{"compound": "WZr₃Si₄", "space_group": "Pm", "method": "PET-MAD-S 1.6 (machine-learned potential)", "energy of formation [eV per atom]": -0.7}
{"compound": "ZrNb₅N₆", "space_group": "P-6m2", "method": "optB88-vdW", "remark": "doubtful: it includes the strain energy of another functional's geometry", "energy of formation [eV per atom]": -1.4}
{"compound": "Al₄AsSb₃", "space_group": "P-43m", "method": "PET-OMat-S (machine-learned potential)", "energy of formation [eV per atom]": -0.2}
{"compound": "YScSi2O7", "space_group": "C2", "method": "DFT-PBE", "energy of formation [eV per atom]": -3.2}